{"formula": "ScInN2", "sg": "Pmc2_1", "xc": "PET-OMAD-S (machine-learned potential)", "remark": "without LO-TO splitting", "highest phonon wavenumber at q = 0 (without LO–TO splitting) [cm-1]": 597}
{"formula": "MgCe", "sg": "Pm-3m", "xc": "DFT-r2SCAN", "calculated VBM–CBM gap [eV]": 0.0, "observed": "band gap = 0 eV (CsCl type, a metal, no gap)"}
{"formula": "Ir4Co(110) surface", "sg": "I4/m", "case": "t_film = 12.6 Å", "xc": "HSE12s", "electronic DOS in a window of about ±0.2 eV centered on the Fermi energy [states/eV per atom]": 0.558, "electron spin polarization in an energy window around EF [%]": -6.99, "largest local magnetic moment (spin contribution) [μ_B]": 2.536}
{"formula": "Ni3Au5", "sg": "Cmmm", "case": "substitutional Ag impurity at the Ni site (next to 8 Au and 4 Ni), 1 out of 12", "xc": "DFT-r2SCAN", "remark": "doubtful", "total spin magnetic moment of the cell [μ_B]": 6.129}
{"formula": "TiSiGe", "sg": "Fdd2", "case": "neutral Ti vacancy, 36-atom cell, chemical potentials of the pure elements", "xc": "PET-OMAD-S (machine-learned potential)", "defect formation enthalpy ΔHf [eV]": 3.6}
{"formula": "Au4MgIn7", "sg": "Fd-3m", "case": "pair in the far arrangement", "xc": "DFT-r2SCAN", "electronic DOS in a window of about ±0.4 eV centered on the Fermi energy [states/eV per atom]": 0.308}
{"formula": "HfPtNiZn(100) surface", "sg": "I-4m2", "case": "t_film = 5.9 Å", "xc": "HSEsol", "remark": "doubtful: it includes the strain energy of another functional's geometry", "surface energy per unit area [J/m2]": 2.1}
{"formula": "YHf2Rh3", "sg": "P4/mmm", "xc": "DFT-PBEsol", "electronic DOS in a window of about ±0.4 eV centered on the Fermi energy [states/eV per atom]": 0.745}
{"formula": "LuCuIn", "sg": "P-62m", "xc": "MACE-MPA-0 (machine-learned potential)", "wavenumber of the lowest-lying optical phonon at the Brillouin zone centre (negative if imaginary) [cm-1]": 62.85}
{"formula": "V2WSi2(100) surface", "sg": "P4/mbm", "case": "t_film = 16.1 Å", "xc": "DFT-HSE06", "remark": "doubtful: it includes the strain energy of another functional's geometry", "surface energy per unit area [J/m2]": 2.6}
{"formula": "Sr2Y2Au2Se3S3", "sg": "Pm", "xc": "DFT-HSE06", "formation enthalpy [eV/atom]": -1.7}
{"formula": "TaFeIrAl", "sg": "I-4m2", "case": "Sn substituting for Al, 1 in 8", "xc": "OFR2", "electronic DOS in a window of about ±0.4 eV centered on the Fermi energy [states/eV per atom]": 0.378, "total spin magnetic moment of the cell [μ_B]": 0.000, "largest local magnetic moment (spin contribution) [μ_B]": 1.667}
{"formula": "Np2Pt2In(100) surface", "sg": "P4/mbm", "case": "t_film = 3.8 Å", "xc": "DFT-r2SCAN", "electronic DOS in a window of about ±0.2 eV centered on the Fermi energy [states/eV per atom]": 0.688, "electron spin polarization in an energy window around EF [%]": 35.66, "largest local magnetic moment (spin contribution) [μ_B]": 4.026}
{"formula": "CoPt4Pd", "sg": "P4/mmm", "xc": "DFT-r2SCAN", "electronic DOS in a window of about ±0.2 eV centered on the Fermi energy [states/eV per atom]": 1.111, "electron spin polarization in an energy window around EF [%]": -38.02, "largest local magnetic moment (spin contribution) [μ_B]": 2.230}
{"formula": "Al4Zr2C5", "sg": "C2/m", "case": "Sc substituting for Zr, 1 in 6", "xc": "DFT-r2SCAN", "electronic DOS in a window of about ±0.4 eV centered on the Fermi energy [states/eV per atom]": 0.159}
{"formula": "RhPtCu2", "sg": "R3m", "case": "(11-20) surface, 8.0 Å film", "xc": "DFT-r2SCAN", "E_vac − EF [eV]": 4.7}